Simulation summary

[PET-MAD-S 1.6 (machine-learned potential)] ZnLiAl (space group P4mm): formation energy per atom = -0.01 eV/atom